Simulation summary

We ran ωB97M-V on a saddle from the learned potential OrbMol-v2 on the gas-phase oxidative addition of N2H4 to RhCl(PF3) to form Rh(NH2)2Cl(PF3) (remark: not checked against measurements; DFT didn't confirm this saddle) and found that its TS electronic energy relative to the isolated reactants (singlet surface, step 2 of 2) is -0.3 kJ mol⁻¹.
We ran PW6B95-D3(BJ) on a saddle from the learned potential OrbMol-v2 on the gas-phase oxidative addition of H2 to Ru(CH2CHCHCH2)(CO)2 to form RuH2(CH2CHCHCH2)(CO)2 (remark: not checked against measurements; DFT didn't confirm this saddle) and found that its TS electronic energy relative to the isolated reactants (singlet surface, step 2 of 2) is -50.8 kJ mol⁻¹.
When the exchange reaction NbI5(g) + Al(CH3)3(g) → Nb(CH3)I4(g) + Al(CH3)2I(g) is calculated with r²SCAN-D4 on a saddle from the learned potential OrbMol-v2 (remark: not checked against measurements; DFT didn't confirm this saddle), the TS electronic energy relative to the isolated reactants (singlet surface, step 1 of 2) is -40.7 kJ mol⁻¹.
When the exchange reaction Ga(CH3)3(g) + Zn(C2H5)2(g) → Ga(C2H5)(CH3)2(g) + Zn(C2H5)(CH3)(g) is calculated with PW6B95-D3(BJ) on a saddle from the learned potential OrbMol-v2 (remark: not checked against measurements; DFT didn't confirm this saddle), the singlet TS electronic energy with respect to the isolated reactants is -24.1 kJ mol⁻¹.
We ran ωB97M-V on a saddle from the learned potential OrbMol-v2 on the gas-phase ligand exchange Ru(Me-amd)2(CO)2 + AlH3 → RuH(Me-amd)(CO)2 + AlH2(Me-amd) (Me-amd: N,N'-dimethylacetamidinate) (remark: not checked against measurements; DFT didn't confirm this saddle) and found that its TS electronic energy relative to the isolated reactants (singlet surface, step 2 of 2) is -212.7 kJ mol⁻¹.
When the gas-phase silylation CoCp(CO)2 + SiH4 → Co(SiH3)(CO)2 + CpH is calculated with ωB97M-V on a saddle from the learned potential OrbMol-v2 (remark: not checked against measurements; DFT didn't confirm this saddle), the singlet TS electronic energy with respect to the isolated reactants is 195.2 kJ mol⁻¹.
We ran ωB97M-V on a saddle from the learned potential OrbMol-v2 on the gas-phase oxidative addition of HCl to NiCl2 to form NiHCl3 (remark: not checked against measurements; DFT didn't confirm this saddle) and found that its transition-state electronic energy relative to the separated reactants (triplet path) is 223.2 kJ/mol.
When the gas-phase oxidative addition Ru(PhEt) + H2 → RuH2(PhEt) (PhEt: ethylbenzene) is calculated with PBE0-D3(BJ) on a saddle from the learned potential OrbMol-v2 (remark: not checked against measurements; DFT didn't confirm this saddle), the transition-state electronic energy relative to the separated reactants (triplet path, step 1 of 2) is -9.6 kJ/mol.
When MoCl4 + Si2H6 → Mo(SiH3)Cl3 + SiH3Cl (silylation, gas phase) is calculated with PW6B95-D3(BJ) on a saddle from the learned potential OrbMol-v2 (remark: not checked against measurements; DFT didn't confirm this saddle), the transition-state electronic energy relative to the separated reactants (triplet path) is 81.9 kJ/mol.
When the gas-phase ligand-exchange reaction WF6 + SiH3N(CH3)2 → W(N(CH3)2)F5 + SiH3F is calculated with ωB97M-V on a saddle from the learned potential OrbMol-v2 (remark: not checked against measurements; DFT didn't confirm this saddle), the singlet TS electronic energy with respect to the isolated reactants is 14.6 kJ mol⁻¹.
We ran PBE0-D3(BJ) on a saddle from the learned potential OrbMol-v2 on the gas-phase ligand exchange RhCl(CO)2 + Si2H6 → RhH(CO)2 + SiH3SiH2Cl (remark: not checked against measurements; DFT didn't confirm this saddle) and found that its TS electronic energy relative to the isolated reactants (singlet surface, step 1 of 2) is -78.8 kJ mol⁻¹.
We ran r²SCAN-D4 on a saddle from the learned potential OrbMol-v2 on the gas-phase reaction RuO4 + Si(OH)3(Si(OH)3) → RuO2(OSi(OH)3)2 (second reactant: a molecular model of an oxygen vacancy, which is an Si-Si bond; surface modeled: silica) (remark: not checked against measurements; DFT didn't confirm this saddle) and found that its singlet TS electronic energy with respect to the isolated reactants is -6.4 kJ mol⁻¹.